AlCl₃ adsorbed on the mixed aluminum/iridium-terminated (110) face of IrAl already covered with 7.8 chlorine atoms per square nanometer (A = 1.02 nm²) was studied in rev-vdW-DF2 (remark: an adsorbed state may be short-lived; it may split as it lands), where its d(Al_ads–Ir_surf), shortest equals 2.60 Å, its d(Cl_ads–Ir_surf), shortest equals 2.49 Å and its longest Al–Cl bond in the adsorbed species equals 2.35 Å.
Within PBE0-D3(BJ)/SMD//B3LYP-D4 with 12 explicit outer waters, the [WOF₂(OH)(H₂O)₂]/[WF₂(OH)₃(H₂O)]⁻ redox pair in water (remark: the method's mean absolute error on like measurements is 0.19 V) is found to have a standard half-cell reduction potential versus SHE of -1.13 V.
Within HSE06 hybrid DFT, oxygen vacancy in amorphous In–Sn–O (In:Sn = 5:1) (10-site average, local environment of the O site: 4 In) (remark: a learned potential made the glass; not checked against measurements) is found to have a lowest single-step vacancy migration energy, charge state +2 of 0.71 eV.
Within PBEsol on HSE06 geometries, a N–Y defect pair (NO–YZr) in monoclinic zirconium(IV) oxide (q = +1, S = 1/2, 3-fold coordinated O site with a mean Zr–O distance of 2.09 Å, approximate C1 symmetry) is found to have a total spin population on the N atoms of 0.70 electrons, a total spin population on the O atoms of 0.28 electrons, a total spin population on the Y atoms of 0.00 electrons and a total spin population on the Zr atoms of 0.02 electrons.
A Zn atom (bonded to 4 O; 3.68 Å from the defect) at interstitial H (charge -1; as H on metal; nearest metals Zn at 1.6 Å, Zn at 1.7 Å, In at 2.8 Å, Zn at 2.8 Å and Zn at 3.3 Å) in amorphous In-Zn mixed oxide with a molar In-to-Zn ratio of 1:2 was studied in LAK on r2SCAN geometries (remark: such values missed their lab check; a learned potential made the glass; usually not the lowest form at this charge), where its ⁶⁷Zn NQCC (C_Q) equals -21.8 MHz.
A surface Al atom (bonded to 8 Al, and to C of the adsorbate; level with the adsorbate-free surface's top heavy atom; one of 2 alike) beside the adsorbed product of the step Co(C5H5)(CO)* → Co(C5H5)* + CO* (earlier: CoCp(CO)2 dissociates at its bond to CO) on bare Al(111) surface (surface coverage 0.91 nm⁻²) was studied in RPBE ΔSCF on r2SCAN+rVV10 geometries (remark: its lab check passed, but had no case like this; the product may have lower forms), where its Al 2p3/2 binding energy (referenced to the Fermi level, calibrated to one measured line) equals 72.57 eV and its E_B(Al 2p3/2) − E_B(substrate Al 2p3/2) equals -0.08 eV.
Within transition-state theory on HSE06//r2SCAN+rVV10 with r2SCAN+rVV10's prefactor, a lone Pd adatom on an octahedrally coordinated (1T) PtSe₂ monolayer (remark: the same calculation in r2SCAN+rVV10 missed its lab check on barriers; only a scale, as the barrier is under 3 kT) is found to have a Γ_hop per path in the easiest direction at 400 °C of 1.4e+11 s⁻¹.
An Au dopant on a Ti site (AuTi) in antiferrodistortive strontium titanium trioxide (charge -2, spin 1/2, about C1 symmetry, nucleus: Ti with 6 O at 1.84 to 2.07 Å, 3.87 Å from the atom with the most spin) was studied in PBEsol on HSE06 geometries (remark: hardly checked against measurements for such a metal; this charge is never the stable one; some of the distortion may be the host's own), where its isotropic part of the ⁴⁷Ti hyperfine tensor equals -5.56 MHz and its A_dip(⁴⁷Ti) (A∥ = A_iso + 2A_dip) equals -1.47 MHz.
a single manganese adatom on a bare RuAl(110) surface was studied in rev-vdW-DF2 (remark: the same calculation in r2SCAN+rVV10 missed its lab check on metal adatoms), where its adatom adsorption energy E_ads (gas-phase atom as zero, negative if bound) equals -3.439 eV.
Within LAK + Landauer transport, the Cl-decorated (21-31) twin boundary of hcp-Ru (substitutional solute on the Ru site, 1.07 atoms nm⁻²) (remark: the same calculation in r2SCAN missed its lab check on pure metals' clean boundaries; may not be converged) is found to have an additional specific resistance due to the solute of 0.048 fΩ m², a RA product of 0.826 fΩ m², a mean electron reflectance of 55.7 % and a Landauer conductance divided by cross-sectional area of 0.6737 ×10¹⁵ S/m².
rhodium monosilicide (RhSi) in No. 198 (B20 structure, shear strain on (001) in the [100] direction, with all other stresses relaxed) was studied in r2SCAN meta-GGA (remark: this method missed its lab check), where its ideal shear strength (first maximum of the true stress) equals 12.7 GPa and its theoretical shear strength normalised by the shear modulus equals 0.124.
A surface O atom (bonded to H and 2 Al; donating an H bond to O; 2.5 Å below the adsorbate-free surface's top heavy atom) beside intact adsorbed octafluorocyclobutane on amorphous Al₂O₃ surface at a coverage of 7.2 OH per nm² (surface coverage 0.90 nm⁻²) was studied in PBEsol ΔSCF on r2SCAN+rVV10 geometries (remark: its lab check passed, but had no case like this; one small patch, and a learned potential made the glass; the surface is metastable, as it has a lower form; a bond of the surface opens), where its O 1s binding energy (referenced to the vacuum level of the adsorbate-free surface, calibrated to one measured line) equals 537.73 eV and its E_B(O 1s) − E_B(substrate O 1s) equals 1.69 eV.
interstitial O at the coincidence interface of C54 TiSi2(001) with two sheets of graphene (one solute atom per 0.59 nm² of interface, 1:4 surface-cell coincidence, in-plane rotation of 0.1°, in-plane strains of -2.8% and -3.4% in the graphene, a the shortest and c the longest lattice vector) was studied in r2SCAN+rVV10 (remark: not checked against measurements; an idealized interface, with no sites tried inside the graphene; on the faces it's nearly two separate defects; the fracture surfaces are metastable), where its bulk-to-free-surface segregation energy of an interstitial solute, bulk TiSi₂ to TiSi₂ fracture surface (negative ⇒ segregation favoured) equals -3.43 eV.
Within r2SCAN ΔSCF, the O atom (of those within 4 Å) whose 1s level changes most at an O vacancy (charge +2) in amorphous oxide with a metal composition of In:Ga:Zn = 2:1:1 (remark: not checked against measurements; a learned potential made the glass; some sites aren't minima in HSE06; some sites include a lasting rearrangement of the glass) is found to have a site-to-site variation (1σ) in the O 1s core-level shift across 34 sites of 0.39 eV.
the reactant complex (RC) of the protolysis Ti(OH)Cl₃(g) + H₂O(g) → Ti(OH)₂Cl₂(g) + HCl(g) (spin singlet) was studied in ωB97X-D3(BJ), where its molar entropy at 298 K and 1 bar referenced to the isolated reactants equals -147.8 J/(mol K) and its total Hirshfeld charge of the reactant 1 fragment equals -0.18 e.
Within HSE06 hybrid DFT, a C–F defect pair (CS–FS) in molybdenite (moly disulfide) in No. 194 (2H polytype, at the measured lattice, charge -1, Cs symmetry, local vibrational mode: the 3rd highest of 4) is found to have a harmonic frequency of 624 cm-1.
Within RPBE//rev-vdW-DF2, the surface reaction Si₂Cl₆(ad) → SiCl₂SiCl₃(ad) + Cl(ad) on the Si termination of C54-TiSi₂(111) in the presence of 5.1 preadsorbed I atoms per nm² (A = 1.36 nm²) (remark: the layer rearranges into a higher form than its reference, and a lower one may exist; only an estimate, as no saddle converged; it binds differently on the clean surface) is found to have a transition-state energy relative to that on the clean surface, both referenced to the gas phase of 2.75 eV.
Within HSE06-D3(BJ)//r2SCAN+rVV10 with a CCSD(T) cluster correction, the etch step (*C)3Si• + CHF3(g) → (*C)3SiF + CHF2(g) (the dangling bond taking F from CHF3) on 4H-SiC(0001), with one H on each top Si atom (0.98 nm² cell) (remark: this method missed its lab check on barriers; on the hexagonally stacked one of this polytype's two terraces; semilocal DFT tends to lower or remove radicals' barriers) is found to have an activation barrier relative to the adsorbed reactants of 1.42 eV, an E(TS) − E(separated reactants) of 1.30 eV, a reverse activation energy relative to the adsorbed products of 2.67 eV and an overall energy barrier (largest increase from any state to a subsequent one, including desorption) of 1.42 eV.
interstitial oxygen at the (011) twin boundary in NiSi (MnP structure type) (ground-state solute position, one solute per 0.66 nm² of boundary) was studied in r2SCAN meta-GGA, where its Bader charge of the O solute equals -1.77 e.
An ordered monolayer of the amine C18H39N (R-NH2 → RNH2*, R = octadecyl) on bare rutile TiO2(110) was studied in r2SCAN+rVV10 on rev-vdW-DF2 geometries (remark: this kind of calculation missed its lab check; sensitive to the slab's thickness; at one density or more, not every molecule is bonded to the surface), where its molecular areal density of lowest energy per molecule (candidates 2.61, 3.49 and 5.23) equals 2.61 molecules/nm².
Al(C₂H₅)₃* on Al–Sc-terminated Al₃Sc(111) with 2.5 preadsorbed Cp groups per nm² (A = 2.03 nm²) was studied in optB88-vdW//rev-vdW-DF2 (remark: the same calculation in rev-vdW-DF2 missed its lab check on clean surfaces; the surface itself rearranges), where its adsorption energy, with more negative values meaning stronger binding equals -1.18 eV.
the intermediate in the aqueous oxidation of the Si-Si bond of SiH(OH)-SiH2 in the ring SiH(OH)(SiH2)5 (a cluster model of amorphous silicon) by H2O2 (3 further explicit waters, etchant at 1 mol/L, multistep oxidation; at this point: adduct) was studied in ωB97M-V/SMD//B3LYP-D4, where its WBI of the Si–Si bond to the leaving group equals 0.78, its partial charge on the central Si from IAO population analysis equals 0.82 e and its charge of the departing Si atom in the intrinsic atomic orbital basis equals 0.11 e.
Within r2SCAN+rVV10, the polar Pca2₁ phase of ZrO₂ with 6.25 cat.% Y and 3.12 cat.% Mo (zero external stress, single Zr₂₉Y₂MoO₆₄ SQS cell, concerted ferroelectric switching via tetragonal geometry) (remark: this method missed its lab check; real films switch at far lower fields) is found to have a theoretical intrinsic coercivity from the steepest slope of the polarization-reversal path, forward of 8.2 MV/cm and an intrinsic E_c from the steepest slope of the path (backward) of 8.2 MV/cm.
N vacancy close to the Si(001)/Si₃N₄ interface (depth in a-Si₃N₄ = 2.1 Å, relative to interface 1) was studied in r2SCAN meta-GGA (remark: one site in one model; shallow levels aren't counted; the defect moves or rebonds away from this site), where its stable defect charge state q from VBM to CBM of Si equals 1 e.